Computed values

Within transition-state theory on HSE06-D3(BJ)//r2SCAN+rVV10, the etch step (*O)2SiF2 + HF(g) → (*O)SiF3 + *OH (HF breaking the Si-O back bond, with a neighbouring group of the surface as the proton's relay; once the site has reacted with 1 HF) on α-quartz SiO2 (10-10) slab, vicinal silanol coverage 7.6 nm⁻² (supercell cross-section 1.31 nm²) (remark: r2SCAN+rVV10 missed its lab check on barriers) is found to have a log10(r/s⁻¹) for barrier crossing per vacant site from the gas at 1 Torr and 250 °C of -4.9, a log10(r/s⁻¹) for barrier crossing per vacant site from the gas at 1 Torr and 600 °C of -2.3, a log₁₀ of the surface reaction rate constant k (s⁻¹) from the adsorbed state at 25 °C of -10.9, a log₁₀ of the surface reaction rate constant k (s⁻¹) from the adsorbed state at 250 °C of -1.2 and a log₁₀ of the surface reaction rate constant k (s⁻¹) from the adsorbed state at 600 °C of 3.9.

Within transition-state theory on HSE06-D3(BJ)//r2SCAN+rVV10 with a ωB97M-V cluster correction, the reaction GeH3Cl(g) → GeH3* + Cl* (dissociative adsorption) at the two atoms of one dimer (bare Ge and bare Ge) on otherwise H-covered Ge(001) with a (2×1) reconstruction (periodic surface cell, 2.56 nm²) (remark: r2SCAN+rVV10 missed its lab check on barriers) is found to have a log10(rate/s⁻¹) per free site from the gas at 1 Torr, 300 °C of 2.3, a log10(rate/s⁻¹) per free site from the gas at 1 Torr, 400 °C of 2.2, a log10(rate/s⁻¹) per free site from the gas at 1 Torr, 500 °C of 2.2, a log10 k (s⁻¹) for barrier crossing from the adsorbed state, 300 °C of 6.9, a log10 k (s⁻¹) for barrier crossing from the adsorbed state, 400 °C of 7.7 and a log10 k (s⁻¹) for barrier crossing from the adsorbed state, 500 °C of 8.3.

The reaction GeH4(g) → GeH3* + H* (dissociative adsorption) at the two atoms of one dimer (bare As and bare As) on adsorbate-free c(4×4)β GaAs(001) (for the centre dimer of a block in a cell of 1.28 nm²) was studied in transition-state theory on HSE06-D3(BJ)//r2SCAN+rVV10 (remark: r2SCAN+rVV10 missed its lab check on barriers), where its log10(rate/s⁻¹) per free site from the gas at 1 Torr, 400 °C equals -6.7, its log10(rate/s⁻¹) per free site from the gas at 1 Torr, 550 °C equals -4.8, its log10(rate/s⁻¹) per free site from the gas at 1 Torr, 700 °C equals -3.5, its log10 k (s⁻¹) for barrier crossing from the adsorbed state, 400 °C equals -0.2, its log10 k (s⁻¹) for barrier crossing from the adsorbed state, 550 °C equals 2.0 and its log10 k (s⁻¹) for barrier crossing from the adsorbed state, 700 °C equals 3.5.

The etch step H2O2(g) → H2O (near the surface, with no covalent bond to it) + O (on the site's neighbour Si and a further C), with the surface's Si-C parted (the first reaction of H2O2 near the C-Si back bond of (*Si)3CH) on (000-1) face of 4H-SiC with one hydrogen atom bonded to every surface carbon atom (supercell cross-section 0.98 nm²) was studied in transition-state theory on r2SCAN+rVV10 (remark: this method missed its lab check on barriers; a structure isn't fully relaxed; another bond may react more easily; on the hexagonally stacked one of this polytype's two terraces), where its log10(r/s⁻¹) for barrier crossing per vacant site from the gas at 1 Torr and 25 °C equals -22.4, its log10(r/s⁻¹) for barrier crossing per vacant site from the gas at 1 Torr and 250 °C equals -11.7, its log10(r/s⁻¹) for barrier crossing per vacant site from the gas at 1 Torr and 600 °C equals -5.8, its log₁₀ of the surface reaction rate constant k (s⁻¹) from the adsorbed state at 25 °C equals -16.7 and its log₁₀ of the surface reaction rate constant k (s⁻¹) from the adsorbed state at 250 °C equals -4.7.

The etch step (*C)2CH2 + H(g) → (*C)CH3 + *C• (H• breaking the C-C back bond; once the site has reacted with 1 H2) on dimerized diamond(100)-(2×1) surface with a full monolayer of H, one per dimer atom (1.01 nm^2 surface supercell) was studied in transition-state theory on RPBE//r2SCAN+rVV10 (remark: r2SCAN+rVV10 missed its lab check on barriers; semilocal DFT tends to lower or remove radicals' barriers), where its log10(rate/s⁻¹) per free site, from the gas at 1 Torr and 25 °C equals -20.8, its log10(rate/s⁻¹) per free site, from the gas at 1 Torr and 250 °C equals -9.8 and its log10(rate/s⁻¹) per free site, from the gas at 1 Torr and 600 °C equals -3.9.

Within transition-state theory on r2SCAN+rVV10, the reaction CoCp(CO)2 → Co(C5H5)(CO)* + CO* (dissociative adsorption) on bare Au(111) (1.16 nm² cell) (remark: this method missed its lab check on barriers) is found to have a log10(rate/s⁻¹) per free site from the gas at 1 Torr, 300 °C of 4.4, a log10(rate/s⁻¹) per free site from the gas at 1 Torr, 400 °C of 3.9, a log10 k (s⁻¹) for barrier crossing from the adsorbed state, 100 °C of 4.8, a log10 k (s⁻¹) for barrier crossing from the adsorbed state, 200 °C of 6.6, a log10 k (s⁻¹) for barrier crossing from the adsorbed state, 300 °C of 7.8 and a log10 k (s⁻¹) for barrier crossing from the adsorbed state, 400 °C of 8.6.

Within transition-state theory on HSE06-D3(BJ)//r2SCAN+rVV10, the etch step CF3I(g) → CF3 (on 1 Si) + I (on 1 Si) (CF3I breaking its C-I bond) on p(2×2) buckled-dimer reconstruction of clean Si(100) (supercell cross-section 1.18 nm²) (remark: not checked against measurements) is found to have a log10(r/s⁻¹) for barrier crossing per vacant site from the gas at 1 Torr and 600 °C of 3.8, a log₁₀ of the surface reaction rate constant k (s⁻¹) from the adsorbed state at 25 °C of 6.9, a log₁₀ of the surface reaction rate constant k (s⁻¹) from the adsorbed state at 250 °C of 9.6 and a log₁₀ of the surface reaction rate constant k (s⁻¹) from the adsorbed state at 600 °C of 11.0.

Within transition-state theory on rev-vdW-DF2//r2SCAN+rVV10, the etch step CF4(g) → CF3 (on 1 Pt) + F (on 1 Pt) (CF4 breaking its C-F bond) on bare Pt(111) (1.07 nm² cell) (remark: not checked against measurements; its electronic state is in doubt) is found to have a log10(rate/s⁻¹) per free site, from the gas at 1 Torr and 25 °C of -36.1, a log10(rate/s⁻¹) per free site, from the gas at 1 Torr and 250 °C of -18.7, a log10(rate/s⁻¹) per free site, from the gas at 1 Torr and 600 °C of -9.3, a log10 k (k in s⁻¹) at 25 °C, starting from the adsorbed state of -28.2 and a log10 k (k in s⁻¹) at 250 °C, starting from the adsorbed state of -10.3.

The etch step H2O2(g) → H2O (near the surface, with no covalent bond to it) + O (on the site's own Ge and its neighbour Si), with the surface's Ge-Si (the named bond) parted (the first reaction of H2O2 near the Ge-Si dimer bond of (*Si)2(*SiH)GeH) on H-terminated Si0.5Ge0.5(100)-(2×1) surface with one H per dimer atom (near the site: one Si atom starts bonded to H at 1.49, Ge at 2.38, Ge at 2.39, Ge at 2.44 Å, 1.22 nm² cell) was studied in transition-state theory on r2SCAN+rVV10 (remark: this method missed its lab check on barriers; another bond may react more easily; one random arrangement of the alloy), where its log10(rate/s⁻¹) per free site, from the gas at 1 Torr and 25 °C equals -5.0, its log10(rate/s⁻¹) per free site, from the gas at 1 Torr and 250 °C equals -1.8, its log10(rate/s⁻¹) per free site, from the gas at 1 Torr and 600 °C equals 0.1, its log10 k (k in s⁻¹) at 25 °C, starting from the adsorbed state equals 1.0, its log10 k (k in s⁻¹) at 250 °C, starting from the adsorbed state equals 5.7 and its log10 k (k in s⁻¹) at 600 °C, starting from the adsorbed state equals 8.1.

Within transition-state theory on ωB97M-V//r2SCAN+rVV10, the ligand transfer F* + SiHCl(CH3)2 → H* + SiFCl(CH3)2, which hands H to a top Hf atom (originally bonded to 6 F) on non-crystalline HfF4 (1.39 nm^2 surface supercell) (remark: r2SCAN+rVV10 missed its lab check on barriers; one site of one small amorphous model; the products lie above the transition state) is found to have a log10(rate/s⁻¹) per free site, from the gas at 1 Torr and 150 °C of -6.4, a log10(rate/s⁻¹) per free site, from the gas at 1 Torr and 250 °C of -5.3, a log10(rate/s⁻¹) per free site, from the gas at 1 Torr and 350 °C of -4.5, a log10 k (k in s⁻¹) at 150 °C, starting from the adsorbed state of -3.5, a log10 k (k in s⁻¹) at 250 °C, starting from the adsorbed state of -0.6 and a log10 k (k in s⁻¹) at 350 °C, starting from the adsorbed state of 1.4.

Within transition-state theory on ωB97M-V//r2SCAN+rVV10, the reaction O-H* + InMe3 → O-InMe2* + CH4 (first ligand exchange) on hydroxylated monoclinic ZrO2(-111) with 2.3 singly coordinated (terminal) OH, 2.3 bridging OH and 2.3 H2O per nm² (periodic surface cell, 1.33 nm²) (remark: r2SCAN+rVV10 missed its lab check on barriers) is found to have a log10(rate/s⁻¹) per free site from the gas at 1 Torr, 200 °C of 3.5, a log10(rate/s⁻¹) per free site from the gas at 1 Torr, 300 °C of 2.8 and a log10(rate/s⁻¹) per free site from the gas at 1 Torr, 400 °C of 2.3.

Within transition-state theory on RPBE//r2SCAN+rVV10, the reaction N-H* + GeH4 → N-GeH3* + H2 (first ligand exchange) on β-Si3N4(0001) with 6.0 NH2 and 6.0 NH per nm² (1.50 nm² cell) (remark: r2SCAN+rVV10 missed its lab check on barriers) is found to have a log10(r/s⁻¹) per free site from the gas at 1 Torr and 100 °C of -28.2, a log10(r/s⁻¹) per free site from the gas at 1 Torr and 200 °C of -21.8, a log10(r/s⁻¹) per free site from the gas at 1 Torr and 300 °C of -17.6 and a log10(r/s⁻¹) per free site from the gas at 1 Torr and 400 °C of -14.6.

Within transition-state theory on rev-vdW-DF2//r2SCAN+rVV10, the etch step CCl4(g) → CCl3 (on 2 Mg) + Cl (on 2 Mg), where the CCl3 is held only through its Cl, with no bond from its C to the surface (CCl4 breaking its C-Cl bond) on clean (100) facet of MgO (supercell cross-section 1.41 nm²) (remark: not checked against measurements; the saddle may be that of another motion) is found to have a log10(r/s⁻¹) for barrier crossing per vacant site from the gas at 1 Torr and 25 °C of -16.4, a log10(r/s⁻¹) for barrier crossing per vacant site from the gas at 1 Torr and 250 °C of -7.6, a log10(r/s⁻¹) for barrier crossing per vacant site from the gas at 1 Torr and 600 °C of -2.8, a log₁₀ of the surface reaction rate constant k (s⁻¹) from the adsorbed state at 25 °C of -11.9, a log₁₀ of the surface reaction rate constant k (s⁻¹) from the adsorbed state at 250 °C of -0.4 and a log₁₀ of the surface reaction rate constant k (s⁻¹) from the adsorbed state at 600 °C of 5.7.

The etch step PF3(g) → F (on 1 Sn) + PF2 (on 1 O and 1 Sn) (PF3 breaking its P-F bond) on clean (110) face of SnO2 in the tetragonal rutile structure (supercell cross-section 1.29 nm²) was studied in transition-state theory on HSE06-D3(BJ)//r2SCAN+rVV10 (remark: not checked against measurements; sensitive to the slab's thickness), where its log10(r/s⁻¹) for barrier crossing per vacant site from the gas at 1 Torr and 250 °C equals 3.5, its log10(r/s⁻¹) for barrier crossing per vacant site from the gas at 1 Torr and 600 °C equals 2.7, its log₁₀ of the surface reaction rate constant k (s⁻¹) from the adsorbed state at 25 °C equals 5.8, its log₁₀ of the surface reaction rate constant k (s⁻¹) from the adsorbed state at 250 °C equals 8.6 and its log₁₀ of the surface reaction rate constant k (s⁻¹) from the adsorbed state at 600 °C equals 10.0.

The reaction Ga(CH3)3(g) → Ga(CH3)2* + CH3* (dissociative adsorption; Ga(CH3)2 goes to the N atom and CH3 to the B atom) at two bonded surface atoms (bare B and bare N) on clean GaN (10-10) facet (periodic surface cell, 1.32 nm²) was studied in transition-state theory on ωB97M-V//r2SCAN+rVV10 (remark: r2SCAN+rVV10 missed its lab check on barriers), where its log10(rate/s⁻¹) per free site from the gas at 1 Torr, 700 °C equals 1.3, its log10(rate/s⁻¹) per free site from the gas at 1 Torr, 900 °C equals 1.0, its log10(rate/s⁻¹) per free site from the gas at 1 Torr, 1100 °C equals 0.7, its log10 k (s⁻¹) for barrier crossing from the adsorbed state, 700 °C equals 7.5, its log10 k (s⁻¹) for barrier crossing from the adsorbed state, 900 °C equals 8.4 and its log10 k (s⁻¹) for barrier crossing from the adsorbed state, 1100 °C equals 8.9.

Within transition-state theory on RPBE//r2SCAN+rVV10, the ligand transfer F* + Al(CH3)3 → CH3* + AlF(CH3)2, which hands CH3 to a top Sc atom (originally bonded to 6 F) on ScF3(100) (6-fold coordinated site) (1.62 nm^2 surface supercell) (remark: r2SCAN+rVV10 missed its lab check on barriers; a higher saddle may lie on the way; a lower path may exist; the products lie above the transition state) is found to have a log10(rate/s⁻¹) per free site, from the gas at 1 Torr and 350 °C of -6.2, a log10 k (k in s⁻¹) at 150 °C, starting from the adsorbed state of 3.7, a log10 k (k in s⁻¹) at 250 °C, starting from the adsorbed state of 5.2 and a log10 k (k in s⁻¹) at 350 °C, starting from the adsorbed state of 6.3.

Within transition-state theory on rev-vdW-DF2//r2SCAN+rVV10, the reaction Bi(CH3)3(g) → Bi(CH3)2* + CH3* (dissociative adsorption; Bi(CH3)2 goes to the Sb atom and CH3 to the Ga atom) at two bonded surface atoms (bare Ga and bare Sb) on clean GaSb (110) facet (periodic surface cell, 1.58 nm²) (remark: r2SCAN+rVV10 missed its lab check on barriers; a higher saddle may lie on the way) is found to have a log10(rate/s⁻¹) per free site from the gas at 1 Torr, 400 °C of -3.5, a log10(rate/s⁻¹) per free site from the gas at 1 Torr, 550 °C of -2.5, a log10(rate/s⁻¹) per free site from the gas at 1 Torr, 700 °C of -1.9, a log10 k (s⁻¹) for barrier crossing from the adsorbed state, 400 °C of 4.1, a log10 k (s⁻¹) for barrier crossing from the adsorbed state, 550 °C of 5.7 and a log10 k (s⁻¹) for barrier crossing from the adsorbed state, 700 °C of 6.9.

Within transition-state theory on RPBE//r2SCAN+rVV10, the reaction NH2N(CH3)2(g) → NH2* + N(CH3)2* (dissociative adsorption; NH2 goes to the N atom and N(CH3)2 to the Al atom) at two top atoms that face each other across a trough (bare Al and bare N) on clean (10-10) AlN (slab area 1.23 nm² per cell) (remark: r2SCAN+rVV10 missed its lab check on barriers) is found to have a log10(r/s⁻¹) per free site from the gas at 1 Torr and 1100 °C of -1.0, a log10(r/s⁻¹) per free site from the gas at 1 Torr and 1350 °C of -0.5, a log10(r/s⁻¹) per free site from the gas at 1 Torr and 1600 °C of -0.1, a log10 k for the surface reaction of the adsorbed reactant (k in s⁻¹, 1100 °C) of 6.9, a log10 k for the surface reaction of the adsorbed reactant (k in s⁻¹, 1350 °C) of 8.1 and a log10 k for the surface reaction of the adsorbed reactant (k in s⁻¹, 1600 °C) of 9.1.

The ligand transfer Cl* + HCOOH → HCOO* + HCl, which hands HCOO to a top La atom (originally bonded to 8 Cl) on LaCl3(10-10) (1.96 nm^2 surface supercell) was studied in transition-state theory on r2SCAN+rVV10 (remark: this method missed its lab check on barriers), where its log10(rate/s⁻¹) per free site, from the gas at 1 Torr and 250 °C equals -0.4, its log10(rate/s⁻¹) per free site, from the gas at 1 Torr and 350 °C equals -0.1, its log10 k (k in s⁻¹) at 150 °C, starting from the adsorbed state equals -1.9, its log10 k (k in s⁻¹) at 250 °C, starting from the adsorbed state equals 0.8 and its log10 k (k in s⁻¹) at 350 °C, starting from the adsorbed state equals 2.7.

The etch step Cl2(g) → Cl (on 1 Al) + Cl (on 1 O), with the surface's O-Al formed (Cl2 breaking its Cl-Cl bond) on adsorbate-free α-Al2O3(0001) (1.37 nm^2 surface supercell) was studied in transition-state theory on ωB97M-V//r2SCAN+rVV10 (remark: not checked against measurements), where its log10(rate/s⁻¹) per free site, from the gas at 1 Torr and 25 °C equals 0.4, its log10(rate/s⁻¹) per free site, from the gas at 1 Torr and 250 °C equals 1.1, its log10(rate/s⁻¹) per free site, from the gas at 1 Torr and 600 °C equals 1.7, its log10 k (k in s⁻¹) at 25 °C, starting from the adsorbed state equals 5.1, its log10 k (k in s⁻¹) at 250 °C, starting from the adsorbed state equals 8.2 and its log10 k (k in s⁻¹) at 600 °C, starting from the adsorbed state equals 9.9.